Computed values

crystal	system	method	remark	bond dissociation energy at 0 K [eV]
reaction As(O)H(g) → AsO(g) + H(g)	-	B2GP-PLYP-D3(BJ)//ωB97X-D3(BJ)	not checked against measurements	2.37
gas-phase dissociation GeMe3(acac) → GeMe2(acac) + CH3	acac: acetylacetonato	PBE0-D3(BJ)//ωB97X-D3(BJ)	not checked against measurements	2.32
the gas-phase dissociation Ir(chd) → Ir + chd	chd: 1,3-cyclohexadiene	CCSD(T)//ωB97X-D3(BJ)	not checked against measurements; some of this molecule's thresholds have a large triples correction; includes a large, rough spin-orbit shift	2.46
gas-phase dissociation Ru(cod)(CO) → Ru(cod) + CO	cod: 1,5-cyclooctadiene	PBE0-D3(BJ)//ωB97X-D3(BJ)	not checked against measurements	1.84
reaction SiCl2(C2H4)(g) → SiCl(C2H4)(g) + Cl(g)	-	ωB97M-V//ωB97X-D3(BJ)	not checked against measurements	4.55
reaction SnF3I(g) → SnF2I(g) + F(g)	-	B2GP-PLYP-D3(BJ)//ωB97X-D3(BJ)	not checked against measurements	4.47
the gas-phase dissociation SiMe(OEt)3 → Si(OEt)3 + CH3	-	B2GP-PLYP-D3(BJ)//ωB97X-D3(BJ)	not checked against measurements	4.05
reaction WH3(g) → WH2(g) + H(g)	-	r2SCAN-D4//ωB97X-D3(BJ)	not checked against measurements	2.89